Calculated properties

| Compound | Symmetry | Functional | Result |
|---|---|---|---|
| MnP-type platinum monogermanide (001) | Pnma, no. 62 | r2SCAN | surface formation energy 1.10 J m-2 |
| tetragonal BeCdSe2 | I-42d, no. 122 | HSE06 | computed bandgap 2.77 eV |
| hexagonal C2SZr3 | P6_3/mmc, no. 194 | r2SCAN | mean interband contribution to Im ε between 800 and 2500 nm 31.1; spectrally averaged (700–1350 nm) volume-normalised absorption of a small nanosphere in water 6.7 μm² per μm³; spectrally averaged (400–700 nm) volume-normalised absorption of a small nanosphere in water 19.3 μm² per μm³ |
| tetragonal Ho4PS3 | I4/mmm, no. 139 | Meep, on r2SCAN | polarization extinction ratio (PER) of the wire grid at 365 nm 7.2 dB; wire-grid transmittance T at λ = 365 nm 76 % |